First-principles data

A F_O-Lu_Hf pair in monoclinic HfO2 [P21/c, monoclinic] was studied in HSE06, where its binding energy E_b for F_O^{•} + Lu_Hf^{×} ⇌ (F_O-Lu_Hf)^{•} (positive means attraction) equals 0.24 eV, its binding energy E_b for F_O^{•} + Lu_Hf′ ⇌ (F_O-Lu_Hf)^{×} (positive means attraction) equals 0.50 eV and its binding energy E_b for F_O^{×} + Lu_Hf′ ⇌ (F_O-Lu_Hf)′ (positive means attraction) equals 0.38 eV.